Compound	Space group	Theory	Result
gamma-In2Se3	P6_1	r2SCAN	magnetic moment 0.00 μB/atom
NiLi2H6	Fm-3m	r2SCAN	ΔEf -0.26 eV per atom
PdCu2TlO4	I4/mmm	HSE06+D3	theoretical smallest valence-to-conduction band separation at the same k-point 1.45 eV; mass per unit volume 8.26 g/cm^3
TlP6Br	Pc	LDA	mass per unit volume 4.28 g/cm^3